Simulation summary

| Compound | Space group | Case | Functional | Remark | Result |
|---|---|---|---|---|---|
| Na₃BSeS₂ | C2/c | - | DFT-PBEsol | - | Na₃BS₃–Na₃BSe₃ mixing energy (C2/c endmembers as reference) 2.333 meV atom⁻¹ |
| PbF₂ (0 0 1) surface | P4₁2₁2 | 10.0 Å film | DFT-r2SCAN | - | ⟨dNN⟩ 2.318 Å; geometric slab thickness excluding atomic radii 8.559 Å; shortest nearest-neighbor distance 2.275 Å |
| Si3AsP2 | - | sheet | DFT-PBE | - | electron affinity (EA) 3.94 eV |
| BaCa₂As₂ | Cmc2₁ | - | SevenNet-l3i5 (machine-learned potential) | - | mean atomic volume 31.7 Å³/atom |
| TaWMo₂Se₈ | Pmm2 | - | optB88-vdW | doubtful | electronic density of states near the Fermi level (within about 0.4 eV) 0.274 states/eV per atom |
| PtNi2 | Immm | neutral Pt-on-Ni antisite, 27-atom cell | DFT-PBEsol | doubtful | net spin magnetic moment per cell 15.85 Bohr magnetons |
| NiAl | - | (110) thin film, about 8 Å thick, with Fe for the outermost Al | DFT-PBEsol | - | ⟨dNN⟩ 2.419 Å; thickness excluding van der Waals radii 6.094 Å; minimum distance d_min from a substitution site to any atom in the rest of the slab 2.451 Å |
| LaCu₂ (101̄1) surface | P6/mmm | 7.9 Å film | AM05 | - | vacuum work function 2.83 eV |